Simulation summary

| Compound | Space group | Functional | Result | experiment |
|---|---|---|---|---|
| BaCaC2O6 | C2/c, monoclinic | r²SCAN shifted to the HSE06 gap | refractive index at 29° from [001] at a wavelength of 589 nm 1.55; refractive index at 589 nm for light polarized along b 1.70; n (λ = 589 nm, E at 50° to a) 1.72 | BaCaC2O6 (paralstonite, P321): refractive index 1.672 (at 589 nm, in the basal plane) |
| Sn2O5S | P-421c, tetragonal | r2SCAN | energy above the ground-state hull 164 meV/atom; energy of cohesion 4.41 eV atom⁻¹; mass density 4.29 g/cm3; ΔE_f with SOC -1.446 eV atom⁻¹ | density 4.35 g/cm³ (calculated from X-ray cell) |